LAK on r2SCAN geometries predicts that an In atom (bonded to 6 O; 2.38 Å from the defect) at an O vacancy (charge +2; the missing O was bonded to 2 In and 2 Ga; nearest metals Ga at 2.3 Å, Ga at 2.3 Å, In at 2.4 Å, In at 2.4 Å and In at 3.6 Å) in amorphous In-Ga mixed oxide with a molar In-to-Ga ratio of 2:1 (remark: such values missed their lab check, which had only other elements; a learned potential made the glass) has a quadrupole coupling C_Q of ¹¹⁵In of 186 MHz.

HSE06 on r2SCAN geometries predicts that an In atom (neighbours O at 2.13, 2.16, 2.20, 2.25 and 2.28 Å; H at 1.78 Å; nearest metal In at 3.21 Å; 1.78 Å from the defect) at an O vacancy holding two H (charge 0; as two H on metals; the missing O was bonded to 3 In; nearest metals In at 2.1 Å, In at 2.2 Å, In at 2.2 Å, In at 3.0 Å and In at 3.4 Å) in amorphous 4:1:1 indium-gallium-zinc oxide (remark: such values missed their lab check, which had only other elements; a learned potential made the glass) has a quadrupole coupling C_Q of ¹¹⁵In of -293 MHz and a field-gradient asymmetry η of 0.48.

LAK on r2SCAN geometries gives an In atom (bonded to 6 O; 3.70 Å from the defect) at interstitial H (charge -1; as a hydroxyl; nearest metals Zn at 2.5 Å, Zn at 2.7 Å, In at 2.7 Å, In at 3.0 Å and In at 3.0 Å) in amorphous In-Zn mixed oxide with a molar In-to-Zn ratio of 2:1 (remark: such values missed their lab check, which had only other elements; a learned potential made the glass; the structure isn't a minimum in HSE06; it may ionize in a larger cell; metals trap two of the electrons, and in HSE06 such forms are almost never as stable as charge +1; includes a lasting rearrangement of the glass; the sign means little, as η is near 1) a quadrupole coupling C_Q of ¹¹⁵In of -130 MHz.

DFT-r2SCAN gives an In atom (bonded to 6 O; 3.72 Å from the defect) at an O vacancy (charge 0; the missing O was bonded to 2 In and 1 Zn; nearest metals Zn at 1.7 Å, In at 2.1 Å, In at 2.5 Å, Zn at 2.7 Å and In at 3.0 Å) in amorphous In-Zn oxide (In:Zn = 5:1) (remark: such values missed their lab check, which had only other elements; a learned potential made the glass; it may ionize in a larger cell) a quadrupole coupling C_Q of ¹¹⁵In of 226 MHz and a field-gradient asymmetry η of 0.41.

HSE06 on r2SCAN geometries predicts that an In atom (bonded to 5 O; 3.47 Å from the defect) at an O vacancy (charge +2; the missing O was bonded to 4 In; nearest metals In at 2.5 Å, In at 2.6 Å, In at 2.7 Å, In at 2.8 Å and Ga at 2.9 Å) in amorphous In-Ga mixed oxide with a molar In-to-Ga ratio of 3:1 (remark: such values missed their lab check, which had only other elements; a learned potential made the glass) has a quadrupole coupling C_Q of ¹¹⁵In of -152 MHz.

LAK on r2SCAN geometries predicts that an In atom (bonded to 6 O; 3.40 Å from the defect) at an O vacancy holding one H (charge -1; as H on metal; the missing O was bonded to 4 Zn; nearest metals Zn at 1.6 Å, Zn at 1.6 Å, Zn at 1.8 Å, Zn at 2.1 Å and Zn at 3.3 Å) in amorphous In-Zn mixed oxide with a molar In-to-Zn ratio of 1:2 (remark: such values missed their lab check, which had only other elements; a learned potential made the glass; it may ionize in a larger cell; metals trap two of the electrons, and in HSE06 such forms are almost never as stable as charge +1) has a quadrupole coupling C_Q of ¹¹⁵In of -61 MHz.

LAK on r2SCAN geometries predicts that an In atom (bonded to 5 O; 2.49 Å from the defect) at an O vacancy holding one H (charge +1; as H on metal; the missing O was bonded to 2 In and 1 Ga; nearest metals Ga at 1.8 Å, In at 2.5 Å, In at 2.5 Å, Zn at 3.2 Å and In at 3.6 Å) in amorphous 5:1:6 indium-gallium-zinc oxide (remark: such values missed their lab check, which had only other elements; a learned potential made the glass) has a quadrupole coupling C_Q of ¹¹⁵In of -271 MHz.

DFT-r2SCAN predicts that an In atom (bonded to 6 O at 2.09 to 2.34 Å) in amorphous 3:1:1 indium-gallium-zinc oxide (pristine, quenched model 6) (remark: such values missed their lab check, which had only other elements; a learned potential made the glass; the sign means little, as η is near 1) has a quadrupole coupling C_Q of ¹¹⁵In of 166 MHz and a field-gradient asymmetry η of 0.97.

HSE06 on r2SCAN geometries predicts that an In atom (bonded to 6 O at 2.10 to 2.34 Å) in amorphous In-Zn oxide (In:Zn = 1:1) (defect-free, quenched sample 6) (remark: such values missed their lab check, which had only other elements; a learned potential made the glass) has a quadrupole coupling C_Q of ¹¹⁵In of -282 MHz.

HSE06 on r2SCAN geometries predicts that an In atom (bonded to 5 O at 2.03 to 2.23 Å) in amorphous 2:1:3 indium-gallium-zinc oxide (pristine, quenched model 6) (remark: such values missed their lab check, which had only other elements; a learned potential made the glass) has a quadrupole coupling C_Q of ¹¹⁵In of -178 MHz.

HSE06 on r2SCAN geometries predicts that an In atom (bonded to 5 O and 2 H; to 6 O without the defect; 2.10 Å from the defect) at an O vacancy holding two H (charge 0; as two H on metals; the missing O was bonded to 1 In and 2 Ga; nearest metals Ga at 1.8 Å, In at 2.2 Å, Ga at 2.4 Å, Ga at 3.4 Å and Ga at 3.8 Å) in amorphous In-Ga-Zn oxide (In:Ga:Zn = 2:3:1) (remark: such values missed their lab check, which had only other elements; a learned potential made the glass) has a quadrupole coupling C_Q of ¹¹⁵In of 184 MHz.

HSE06 on r2SCAN geometries predicts that an In atom (bonded to 5 O at 2.08 to 2.25 Å) in amorphous 10:1:1 indium-gallium-zinc oxide (pristine, quenched model 5) (remark: such values missed their lab check, which had only other elements; a learned potential made the glass) has a quadrupole coupling C_Q of ¹¹⁵In of 319 MHz.

LAK on r2SCAN geometries predicts that an In atom (bonded to 5 O; 3.01 Å from the defect) at an O vacancy with one H 2.3 Å away (charge -1; as H on metal; the missing O was bonded to 3 In and 1 Ga; the metals nearest to the vacant site are In at 1.9 Å, In at 1.9 Å, Ga at 2.1 Å, In at 2.6 Å and Ga at 3.6 Å) in am-InGaZnO4 (remark: such values missed their lab check, which had only other elements; a learned potential made the glass; it may ionize in a larger cell; metals trap two of the electrons, and in HSE06 such forms are almost never as stable as charge +1) has a quadrupole coupling C_Q of ¹¹⁵In of -178 MHz.

HSE06 on r2SCAN geometries gives an In atom (bonded to 7 O; to 6 O without the defect; 1.92 Å from the defect) at an O vacancy with one H 6.8 Å away (charge +1; as H on metal; the missing O was bonded to 2 In, 1 Ga and 1 Zn; the metals nearest to the vacant site are Zn at 1.9 Å, In at 1.9 Å, Ga at 2.3 Å, In at 2.5 Å and In at 3.4 Å) in amorphous 3:2:1 indium-gallium-zinc oxide (remark: such values missed their lab check, which had only other elements; a learned potential made the glass; includes a lasting rearrangement of the glass) a quadrupole coupling C_Q of ¹¹⁵In of 108 MHz.